First-principles data

[hybrid DFT (HSE06)] Al2Pd (space group Fm-3m, #225), +1.2% biaxial strain in the (001) plane: computed band gap = 0.00 eV
[hybrid DFT (HSE06)] Al3Ga2N3P2 (space group R3m, #160): computed band gap = 0.00 eV